Computed values

With rev-vdW-DF2, we obtain for an ordered monolayer of the amine C6H7N (R-NH2 → RNH2*, R = phenyl) on bare (1̄11) surface of the monoclinic polymorph of ZrO₂ (remark: this kind of calculation missed its lab check) a grafting density that minimizes the energy per molecule (candidates 2.25 and 4.51) of 2.25 molecules/nm².
With ωB97M-V//r2SCAN+rVV10, we obtain for the reaction Zr(OiPr)2* + 2 F* → ZrF2(OiPr)2(g) at the added Zr atom (originally bonded to 6 F) on β-ZrF4(100) with one added ZrF4 unit (1.54 nm² cell) (remark: not checked against measurements; a state may be metastable) an energy to desorb the etch product of 2.80 eV.